Computed values

GGA-PBEsol run on clean Si(111)-2×2 with adatoms, band of the rock of SiH3 bonded to Si (4 modes per cell) at the reacting site after the step Si2H6(g) → SiH3* + SiH3* (at an adatom and the nearest rest atom (bare Si and bare Si)), computational cell 1.5 nm² in area (remark: not checked against measurements; the product may have lower forms; rough, from few k-points) finished: integrated IR absorption intensity per cell, summed over both in-plane polarisations = 31 km/mol
r2SCAN+rVV10 run on adsorbed N atom on the bare (111) surface of nickel, adsorbate density 1.20 nm^-2 finished: shortest N(adsorbate)-Ni(surface) bond length = 1.75 angstrom